DFT-PBEsol predicts that PbSO4 (I41/a) has a volumetric mass density of 6.39 g cm⁻³. Measurements on PbSO4 (anglesite, Pnma) find a density of 6.2 g/cm³.
DFT (r2SCAN) predicts that TlLi6Po (R-3m, no. 166) has a volumetric mass density of 4.86 g cm⁻³, an energy above the convex hull of competing phases of 33 meV/atom, a cohesive energy of 2.20 eV/atom and a D(EF) of 0.18 per eV per atom.
DFT (r2SCAN) gives GaAcH (Cmcm, no. 63) a volumetric mass density of 7.64 g cm⁻³, a cohesive energy of 3.59 eV/atom and a D(EF) of 0.475 per eV per atom.
DFT (r2SCAN) gives FrAl3O5 (C2/c) a volumetric mass density of 4.13 g cm⁻³ and an energy above the convex hull of competing phases of 47 meV/atom.
DFT (r2SCAN) predicts that NaClO3 (R3, no. 146) has a volumetric mass density of 2.47 g cm⁻³ and a cohesive energy of 2.88 eV/atom. In the lab, NaClO3 (P213) shows a density of 2.49 g/cm³ (single crystal, 293 K).
r2SCAN+D4 gives PaNS (P4/nmm, no. 129) a volumetric mass density of 9.44 g cm⁻³ and an energy above the convex hull of competing phases of -294 meV/atom.
DFT (r2SCAN) gives CuN3 (I41/amd) a volumetric mass density of 3.48 g cm⁻³, an energy above the convex hull of competing phases of 615 meV/atom and a cohesive energy of 3.96 eV/atom. As measured, CuN3 (I41/a) has a density of 3.26 g/cm³.
DFT-PBEsol predicts that YTe2 (P4/nmm, no. 129) has a volumetric mass density of 6.80 g cm⁻³ and a D(EF) of 0.19 per eV per atom.
DFT-PBEsol gives BaMo6S8 (R-3) a volumetric mass density of 5.71 g cm⁻³ and a D(EF) of 0.65 per eV per atom.
DFT (r2SCAN) gives Sc4O7H3F (Cm, no. 8) a volumetric mass density of 3.44 g cm⁻³, an energy above the convex hull of competing phases of 28 meV/atom and a cohesive energy of 5.97 eV/atom.
DFT (r2SCAN) gives MgLa2O4 (I4/mmm, no. 139) a volumetric mass density of 6.36 g cm⁻³ and an energy above the convex hull of competing phases of 41 meV/atom.
r2SCAN+rVV10 gives W2Na2O7 (Cmce, no. 64) a volumetric mass density of 5.65 g cm⁻³, an energy above the convex hull of competing phases of 7 meV/atom and a cohesive energy of 5.89 eV/atom.
DFT (r2SCAN) gives MnW2B2 (P4/mbm, no. 127) a volumetric mass density of 13.91 g cm⁻³, an energy above the convex hull of competing phases of -55 meV/atom, a cohesive energy of 6.74 eV/atom and a D(EF) of 0.33 per eV per atom.
optB86b-vdW gives ZrPbCl2 (P-6m2, no. 187) a volumetric mass density of 5.88 g cm⁻³ and a D(EF) of 0.26 per eV per atom.
DFT (r2SCAN) predicts that Ga3Zn (Pm-3m, no. 221) has a volumetric mass density of 6.75 g cm⁻³, an energy above the convex hull of competing phases of 133 meV/atom and a D(EF) of 0.29 per eV per atom.
DFT (r2SCAN) gives Pb7Li9 (P4/mmm, no. 123) a volumetric mass density of 7.31 g cm⁻³, an energy above the convex hull of competing phases of 18 meV/atom, a cohesive energy of 2.44 eV/atom and a D(EF) of 0.29 per eV per atom.
DFT (r2SCAN) predicts that DyBO3 (R-3c, no. 167) has a volumetric mass density of 6.20 g cm⁻³ and an energy above the convex hull of competing phases of 31 meV/atom. Experiment gives DyBO3 (L-DyBO3 (vaterite-type, L-YBO3 structure)) a density of 6.68 g/cm³.
DFT-PBEsol gives In3Ni2 (P-3m1, no. 164) a volumetric mass density of 8.86 g cm⁻³ and a D(EF) of 0.33 per eV per atom.
DFT (r2SCAN) predicts that IrNiLuB (P1, no. 1) has a volumetric mass density of 12.98 g cm⁻³, an energy above the convex hull of competing phases of 26 meV/atom, a cohesive energy of 6.27 eV/atom and a D(EF) of 0.49 per eV per atom.
r2SCAN+rVV10 gives BaKGe6 (P-6m2, no. 187) a volumetric mass density of 4.99 g cm⁻³, an energy above the convex hull of competing phases of 112 meV/atom, a cohesive energy of 3.64 eV/atom and a D(EF) of 0.26 per eV per atom.
DFT (r2SCAN) gives OsTi6Sb (P4/mmm, no. 123) a volumetric mass density of 7.42 g cm⁻³, a cohesive energy of 5.21 eV/atom and a D(EF) of 0.595 per eV per atom.
DFT (r2SCAN) predicts that Nb2Be2Al (Fdd2) has a volumetric mass density of 5.68 g cm⁻³, an energy above the convex hull of competing phases of 30 meV/atom, a cohesive energy of 5.11 eV/atom and a D(EF) of 0.41 per eV per atom.
DFT (r2SCAN) gives HgCeN2 (R-3m, no. 166) a volumetric mass density of 8.35 g cm⁻³, an energy above the convex hull of competing phases of 230 meV/atom and a cohesive energy of 4.20 eV/atom.
r2SCAN+rVV10 gives SnK2GeBr6 (R3, no. 146) a volumetric mass density of 3.53 g cm⁻³, an energy above the convex hull of competing phases of 42 meV/atom and a cohesive energy of 3.03 eV/atom.